DFT results

crystal & system & functional & remark & core-level In 3d binding-energy shift (relative to the mean line inside the amorphous InGaZnO4 without the defect) [eV] \\
\hline
amorphous SiO$_{2}$/amorphous InGaZnO$_{4}$ heterostructure & In atom (bonded to 4 O at 1.95 to 2.20 Å; 3.1 Å from the defect's centre; 0.7 Å into the amorphous SiO2 from the interface) at an O vacancy with added H (charge +3; 1.2 Å into the amorphous InGaZnO4 from the interface) in a stack & HSE06 ΔSCF & atoms' shifts narrowly missed their lab check; one small model of the interface; includes a wider rearrangement of the stack; atoms move off their sites; the passivant doesn't stay bonded at the defect; includes this model's interface dipole & 1.92 \\